Computed values

According to DFT-PBEsol, Ba$_{3}$Ca (#65) (remark: without LO-TO splitting) has a highest Γ-point phonon frequency of 117 1/cm.
At the TASK level, Cs$_{2}$SnTeO$_{6}$ (#146) (remark: doubtful) shows a hole effective mass (harmonic mean over directions) of 7.923 mₑ.
According to r²SCAN+D3(BJ)-ATM, V$_{2}$AlC MAX phase (-1.5% biaxial strain in the (10-10) plane) has a DOS within ~0.2 eV of E$_{F}$ of 0.520 states/eV per atom, an E(ε) − E(0) of 6.831 meV/atom and a direction-averaged in-plane stress σ$_{ip}$ (positive for tension) of -6.459 GPa.
According to rVV10, HfMn$_{2}$S$_{6}$ (#164) has a lowest zone-centre optic mode frequency (negative when imaginary) of 24.81 1/cm.